Calculated properties

Q: What does r2SCAN molecular dynamics give for the recoil ejection of SiBr from the surface of clean Si(100)-p(2×2) buckled-dimer surface after addition of 5.1 Br atoms per nm² (individual trajectory after a 17.2 eV surface-normal kick toward the vacuum on SiBr as a whole, linked to the slab by 3 Si–Si bonds, its Si located 2.10 Å below the uppermost atom, 1.18 nm² cell at 0 K)?
A: The max atomic displacement (slab atoms, at the time of SiBr escape) is 0.56 Å.

Q: What does r2SCAN+rVV10 give for a shorted capacitor of wurtzite Al0.67Sc0.33N (0001) between Pt(111) electrodes (8 cation planes thick, ordered alloy with zigzag chains of the rarer cation, fcc Pt strained to fit the film, abrupt single-domain model, with Ta in place of the metal of the electrode's first plane at its top interface, polarized toward the top interface, at the interface that the polarization points toward) (remark: not checked against measurements; an electrode reconstructed)?
A: The interplanar distance from the film's interfacial cation layer to the nearest electrode plane is 2.70 Å, the buckling Δz of the first electrode plane is 0.27 Å, the σ$_{Bader}$ (electrode half next to the interface) is -2.57 e/nm², the mean Bader charge q$_{Bader}$ of the film's outermost N is -2.23 e and the Δz$_{max}$ of the film's N beyond its outermost cations is -0.50 Å.

Task: estimate the PBEsol + transition-state theory with r2SCAN vibrations result for an adatom of silicon on the Si-terminated (001) facet of PdSi in the MnP structure (ideal surface with the energetically preferred termination) (remark: the same calculation in r2SCAN missed its lab check on pure metals' adatoms; a lower path may exist; a lower form of the defect may exist; may depend on the cell's size; this ideal face wouldn't be stable in equilibrium; an unusually large prefactor, for which the harmonic approximation is untested).
Answer: log10 of the defect diffusion coefficient in cm²/s at 300 °C perpendicular to [010] -11.2

Task: estimate the r2SCAN on HSE06 geometries result for Si on Hf's site next to Si on Hf's site in HfSiO4 [I41/amd] (charge +1, spin 1/2, about C1 symmetry, nucleus: Si with 4 O at 1.60 to 1.71 Å, part of the defect, 7.07 Å from the atom with the most spin).
Answer: spin-up minus spin-down electron count in the atom's Voronoi cell 0.000 electrons

Task: estimate the HSE06 hybrid DFT result for C on O's site next to Sn on Ga's site in beta-Ga2O3 [C2/m] (charge 0, spin 1/2, on the Ga site with 6 O at a mean 2.00 Å and the O site with 3 Ga at a mean 1.87 Å, about Cs symmetry, nucleus: O with 3 Ga at 1.84 to 1.96 Å, 2.75 Å from the atom with the most spin) (remark: this charge is never the stable one).
Answer: ¹⁷O A-tensor eigenvalue of smallest magnitude -23.7 MHz, principal component of A(¹⁷O) with the second-largest magnitude -23.8 MHz, largest-magnitude principal value of the ¹⁷O hyperfine tensor -46.2 MHz and core contribution to the ¹⁷O Fermi contact term 5.81 MHz

Task: estimate the optB88-vdW//rev-vdW-DF2 result for AlI$_{3}$(ads) → AlI$_{2}$(ads) + I(ads) on Al$_{3}$Ti(110) (Al termination, Br precoverage 8.6 nm⁻²) (simulation cell of 1.4 nm² in the surface plane) (remark: the same calculation in rev-vdW-DF2 missed its lab check on clean surfaces' barriers; the layer has a lower arrangement that the search missed; the surface itself rearranges; counts from the reactant's rearranged layer; the top may be too high, as its layer is in a higher form than the reactant's; may include a further rebuilding of the surface).
Answer: E$_{TS}$ relative to the gas-phase reactant 0.72 eV

Q: What does HSE06 hybrid DFT give for a Li$_\text{Ge}$ center in zinc-blende Ge$_{0.5}$Si$_{0.5}$ (Δμ$_{i}$ = 0 for all elements, relative to the elemental phases) (remark: not converged with the cell's size; not checked against measurements)?
A: The formation energy in the 0 charge state with the Fermi level at the valence band maximum is 3.17 eV.

Task: estimate the PBEsol ΔSCF on r2SCAN+rVV10 geometries result for a surface Cu atom (bonded to O, and to N of the adsorbate; 0.3 Å below the adsorbate-free surface's top heavy atom) beside reacted SiH2(NHtBu)2 (split into C8H21N2Si (on Cu and O) and OH (with O from the slab, with no bond to the surface)) on bare, unpassivated (111) Cu$_{2}$O (coverage = 0.81/nm2) (remark: its lab check passed, but had no case like this; another termination may be more stable; the surface is metastable, as it has a lower form; includes a rearrangement of the slab; other products may be lower; less sure for a transition metal in a compound).
Answer: copper 2p3/2 core-electron binding energy shift (ΔCEBE) from the same level in the substrate 0.23 eV

Task: estimate the LAK on r2SCAN geometries result for an O atom (bonded to 1 In, 1 Ga and 2 Zn; to 1 In, 2 Ga and 1 Zn without the defect; 3.92 Å from the defect) at interstitial H (charge +1; as a hydroxyl; nearest metals Zn at 2.4 Å, Zn at 2.4 Å, Zn at 2.5 Å, In at 2.8 Å and Ga at 2.8 Å) in amorphous In-Ga-Zn oxide (In:Ga:Zn = 1:3:6) (remark: such values missed their lab check; a learned potential made the glass; includes a lasting rearrangement of the glass).
Answer: nuclear quadrupole coupling constant C_Q of ¹⁷O -1.95 MHz

Q: What does r2SCAN+rVV10 give for the etch step ClF3(g) → ClF2 (on 1 In and 1 O) + F (on 2 In) (ClF3 breaking its Cl-F bond) on clean (111) face of In$_{2}$O$_{3}$ in the bixbyite structure (periodic slab with a lateral area of 1.78 nm²) (remark: not checked against measurements; a lower path may exist)?
A: The backward activation energy E$_{a}$,b is 2.29 eV.

Q: What does r2SCAN+rVV10 on rescaled r2SCAN geometries give for S diffusing interstitially in TiSi$_{2}$ [No. 63] (the diffusing sulfur pushes a host silicon atom off its site and takes its place along the way) (remark: not checked against measurements; an unconverged hop may be higher)?
A: The activation energy for migration in the (010) plane neglecting zero-point energy is 0.86 eV and the ZPE-corrected (010) in-plane migration barrier (ZPE from r2SCAN) is 0.83 eV.

Task: estimate the r2SCAN+rVV10 result for pseudomorphic Pt/c-TaN(100) with a clean substrate surface (2 monolayers) (remark: includes a change of the substrate itself; a soft, vacancy-free slab, unlike the real crystal).
Answer: shortest bond from the contact layer to a substrate N atom 2.17 Å, Bader atomic charge averaged over the first layer -0.34 e and d-band center (ε$_{d}$) of the topmost layer relative to E$_{F}$ -1.54 eV

Task: estimate the HSE06 hybrid DFT result for a N$_\text{O}$ center in hexagonal La$_{2}$O$_{3}$ (spin magnetic moments of 0 and 1 μB in charge states +1 and 0, respectively, metastable in charge state +1) (remark: one charge is never the lowest (negative U); a lower electronic state was found; such energies were too low in their lab check).
Answer: classical (Franck-Condon) emission energy for radiative electron capture at charge +1 4.37 eV

Task: estimate the r2SCAN meta-GGA result for a nearest-neighbor H$_\text{i}$–Zr$_\text{Hf}$ pair in polar orthorhombic HfO$_{2}$ [No. 29] (charge -1, C1 symmetry, local vibrational mode: the 3rd highest of 3).
Answer: harmonic vibrational frequency 1110 cm-1 and harmonic frequency with the defect's H replaced by D 842 cm-1

Task: estimate the r2SCAN meta-GGA result for a P$_\text{O}$ center in zincite (ZnO) (μ$_{tot}$(q = +4) = 1 μB, μ$_{tot}$(q = +3) = 0 μB) (remark: it has rearranged away from the named sites; one charge is never the lowest (negative U); the same atoms are lower as another defect; an unsure charge correction; one charge would lose its carrier to a band; this method missed its lab check).
Answer: transition level (3+/4+) above E$_{v}$ -0.08 eV and transition level (3+/4+) below E$_{c}$ 1.34 eV

Q: What does HSE06 on r2SCAN geometries give for B_i at the Si-terminated core of the 90° Shockley partial of a basal-plane dislocation in SiC [No. 186] (4H polytype, Burgers vector 1/3⟨1-100⟩, line along ⟨11-20⟩, glide plane (0001), core structure: glide set, with the double-period reconstruction, one defect per 12.3 Å of line) (remark: not checked against measurements)?
A: The stable q (core site, E$_{F}$ − E$_{V}$ = E$_{g}$/2) is 1 e, the equilibrium charge state q in the bulk for E$_{F}$ = E$_{VBM}$ + E$_{g}$/2 is 1 e, the Fermi level above the bulk VBM at which the defect at the core changes between charge states +1 and 0 is 1.73 eV, the Fermi level above the bulk VBM at which the defect at the core changes between charge states 0 and -1 is 2.58 eV, the Fermi level above the bulk VBM at which the defect at the core changes between charge states -1 and -3 is 2.86 eV and the +3/+2 charge-state transition energy in the bulk crystal, away from the dislocation, referenced to the bulk valence band edge is 1.02 eV.